Computed values

| crystal | case | method | d(Ti–O) of the new bond in the product [Å] |
|---|---|---|---|
| hydroxylated m-HfO2(-111) slab carrying 2.3 terminal OH and 2.3 bridging OH groups per square nanometre | reaction O-H* + TiF4 → O-TiF3* + HF (first ligand exchange), slab area 1.31 nm² per cell | r2SCAN+rVV10 | 1.73 |